Computed values

Q: What does rev-vdW-DF2 give for Zn<sub>4</sub>SbP<sub>3</sub>Cl<sub>4</sub> (Cm, monoclinic)?
A: The ΔH<sub>f</sub> is -0.68 eV/atom.

Q: What does DFT-r2SCAN give for PtAuNiGa (P4/nmm, tetragonal) (remark: doubtful: it includes the strain energy of another functional's geometry)?
A: The ΔH<sub>f</sub> is -0.25 eV/atom.